Calculated properties

Q: What does DFT (PBE) give for Zn substituting for Pd in IrPdGe (P4/nmm) (1 in 8)?
A: The DOS within ~0.4 eV of E<sub>F</sub> is 0.539 states/eV per atom.

Q: What does DFT (PBEsol) give for a neutral P vacancy (site 1 of 2) in hexagonal diiron phosphide (supercell of 27 atoms)?
A: The average displacement of first-nearest-neighbor atoms away from the defect site is -0.042 angstrom and the maximum host-atom displacement is 0.651 angstrom.

Task: estimate the LAK result for Pd2AsPBr2 (P21) (remark: doubtful: it includes the strain energy of another functional's geometry).
Answer: E<sub>f</sub> -0.3 eV per atom

Task: estimate the MACE-MPA-0 (machine-learned potential) result for monoclinic NbTi<sub>3</sub>CN<sub>3</sub> (Cm, monoclinic).
Answer: lowest optical phonon frequency at Γ (imaginary shown as negative) 139.1 cm^-1

Q: What does PET-MAD-S 1.6+D3(BJ) (machine-learned potential) give for rhombohedral ZnSnSe<sub>2</sub> (R3m, rhombohedral)?
A: The V/N is 27 Å³/atom.

Q: What does SevenNet-l3i5 (machine-learned potential) give for tetragonal LaSi<sub>2</sub>NbO<sub>8</sub> (I-4m2, tetragonal)?
A: The lowest optical phonon frequency at Γ (imaginary shown as negative) is 85.01 cm^-1.

Q: What does PBE+D3(BJ) give for a neutral Mo vacancy (site 2 of 2) in WMo3Se8 (P-6m2) (36-atom cell)?
A: The average displacement of first-nearest-neighbor atoms away from the defect site is -0.029 angstrom and the maximum host-atom displacement is 0.035 angstrom.

Q: What does r2SCAN+rVV10 give for rhombohedral gallium sesquisulfide (11-20) (R-3, rhombohedral) (12.4 Å thick film) (remark: doubtful: the cells may differ in a second way, such as a distortion that only some of them made, so their differences needn't come from the stated change)?
A: The calculated direct band gap is 2.092 eV.
In the lab, bulk Ga2S3 (Cc) shows a band gap of 3.2 eV.